{"compound": "LuPd₂Si₂", "space_group": "I4/mmm", "system": "neutral vacancy on the Pd sublattice, 25-atom cell, μi = μi(pure element)", "method": "PET-OMAD-S (machine-learned potential)", "ΔEf [eV]": 1.74}